First-principles data

Formula & Space group & Method & Result \\
\hline
triclinic VBaF$_6$ & P$\bar{1}$, no. 2 & r2SCAN+U & average on-site force constant of Ba 81 N/m; average on-site force constant of V 552 N/m; average on-site force constant of F 122 N/m \\
rhombohedral Ru$_3$Ti$_2$As$_2$ & R3m, no. 160 & r2SCAN & average on-site force constant of Ti 179 N/m; average on-site force constant of Ru 225 N/m; average on-site force constant of As 163 N/m \\
monoclinic La$_2$O$_4$ & C2/m, no. 12 & r2SCAN & average on-site force constant of La 203 N/m; average on-site force constant of O 152 N/m \\
triclinic In$_2$Rb$_4$S$_5$ & P$\bar{1}$, no. 2 & r2SCAN+rVV10 & average on-site force constant of Rb 29 N/m; average on-site force constant of In 172 N/m; average on-site force constant of S 96 N/m \\
rhombohedral CrAlO$_3$ & R$\bar{3}$, no. 148 & r2SCAN+U & average on-site force constant of Al 314 N/m; average on-site force constant of Cr 386 N/m; average on-site force constant of O 278 N/m \\
CrIr3 & Pm-3m & r2SCAN & average on-site force constant of Cr 162 N/m; average on-site force constant of Ir 250 N/m \\
delta-zinc dicyanoaurate(I) & - & r2SCAN & average on-site force constant of Zn 178 N/m; average on-site force constant of Au 195 N/m; average on-site force constant of C 740 N/m; average on-site force constant of N 696 N/m \\
tetragonal Fe$_4$ZrP$_2$ & P4$_2$/mnm, no. 136 & r2SCAN & average on-site force constant of Zr 124 N/m; average on-site force constant of Fe 164 N/m; average on-site force constant of P 197 N/m \\
La3CuSiSe7 & P63 & r2SCAN+rVV10 & average on-site force constant of La 108 N/m; average on-site force constant of Cu 87 N/m; average on-site force constant of Si 246 N/m; average on-site force constant of Se 115 N/m \\
rhombohedral VCrSc$_2$O$_6$ & R3, no. 146 & r2SCAN+U & average on-site force constant of Sc 244 N/m; average on-site force constant of Cr 340 N/m; average on-site force constant of V 310 N/m; average on-site force constant of O 203 N/m \\
monoclinic ReSr$_2$LiN$_4$ & P2$_1$/m, no. 11 & r2SCAN & average on-site force constant of Li 68 N/m; average on-site force constant of Sr 110 N/m; average on-site force constant of Re 958 N/m; average on-site force constant of N 258 N/m \\
Pb(N3)Cl & P21/m & r2SCAN & average on-site force constant of Pb 48 N/m; average on-site force constant of N 673 N/m; average on-site force constant of Cl 50 N/m \\
monoclinic In$_3$Y$_2$LaTe$_6$ & C2/m, no. 12 & r2SCAN+rVV10 & average on-site force constant of La 97 N/m; average on-site force constant of Y 92 N/m; average on-site force constant of In 23 N/m; average on-site force constant of Te 66 N/m \\
Mg3BiSb & P3m1 & r2SCAN+rVV10 & average on-site force constant of Mg 56 N/m; average on-site force constant of Bi 84 N/m; average on-site force constant of Sb 86 N/m \\
CaRuO3 & Cmcm & r2SCAN & average on-site force constant of Ca 130 N/m; average on-site force constant of Ru 456 N/m; average on-site force constant of O 195 N/m \\
zircon scandium orthovanadate & - & r2SCAN & average on-site force constant of Sc 181 N/m; average on-site force constant of V 812 N/m; average on-site force constant of O 251 N/m \\
cubic Cr$_3$Ge & Pm$\bar{3}$n, no. 223 & r2SCAN & average on-site force constant of Cr 158 N/m; average on-site force constant of Ge 178 N/m \\
monoclinic Sc$_4$Te$_5$Se & C2/m, no. 12 & r2SCAN+rVV10 & average on-site force constant of Sc 93 N/m; average on-site force constant of Te 91 N/m; average on-site force constant of Se 81 N/m \\
trigonal Pd$_3$P$_2$Se$_6$S$_2$ & P$\bar{3}$m1, no. 164 & r2SCAN+rVV10 & average on-site force constant of Pd 184 N/m; average on-site force constant of P 335 N/m; average on-site force constant of Se 152 N/m; average on-site force constant of S 164 N/m \\
TlDyS2 & R-3m & r2SCAN+rVV10 & average on-site force constant of Tl 27 N/m; average on-site force constant of Dy 136 N/m; average on-site force constant of S 93 N/m \\
NdAlGe2O7 & P21/c & r2SCAN & average on-site force constant of Nd 232 N/m; average on-site force constant of Al 352 N/m; average on-site force constant of Ge 588 N/m; average on-site force constant of O 279 N/m \\
tetragonal GaTi$_5$Sb$_2$ & I4/mcm, no. 140 & r2SCAN & average on-site force constant of Ti 137 N/m; average on-site force constant of Ga 155 N/m; average on-site force constant of Sb 180 N/m \\
MnSiO3 & Pbcn & r2SCAN+U & average on-site force constant of Mn 148 N/m; average on-site force constant of Si 724 N/m; average on-site force constant of O 315 N/m \\
FeB-type LaSi & Pnma & r2SCAN & average on-site force constant of La 93 N/m; average on-site force constant of Si 93 N/m \\
BaMgSi & Pnma & r2SCAN & average on-site force constant of Ba 62 N/m; average on-site force constant of Mg 59 N/m; average on-site force constant of Si 70 N/m \\
wurtzite-stannite SnHgAg$_2$Se$_4$ & - & r2SCAN+rVV10 & average on-site force constant of Ag 51 N/m; average on-site force constant of Hg 62 N/m; average on-site force constant of Sn 180 N/m; average on-site force constant of Se 113 N/m \\
monoclinic AgSe$_2$O$_5$ & C2/c, no. 15 & r2SCAN+rVV10 & average on-site force constant of Ag 193 N/m; average on-site force constant of Se 490 N/m; average on-site force constant of O 216 N/m \\
wurtzite-stannite CdCu$_2$SiS$_4$ & - & r2SCAN & average on-site force constant of Cu 61 N/m; average on-site force constant of Cd 91 N/m; average on-site force constant of Si 282 N/m; average on-site force constant of S 167 N/m \\
orthorhombic CoK$_2$S$_2$ & Ibam, no. 72 & r2SCAN+rVV10 & average on-site force constant of K 35 N/m; average on-site force constant of Co 126 N/m; average on-site force constant of S 94 N/m \\
tetragonal Au$_2$Mn & I4/mmm, no. 139 & r2SCAN & average on-site force constant of Mn 97 N/m; average on-site force constant of Au 104 N/m \\
tetragonal BiAgOTe & P4/nmm, no. 129 & r2SCAN & average on-site force constant of Ag 52 N/m; average on-site force constant of Bi 95 N/m; average on-site force constant of O 91 N/m; average on-site force constant of Te 75 N/m \\
cubic In$_3$P$_2$O$_8$ & I$\bar{4}$3d, no. 220 & r2SCAN & average on-site force constant of In 187 N/m; average on-site force constant of P 977 N/m; average on-site force constant of O 325 N/m \\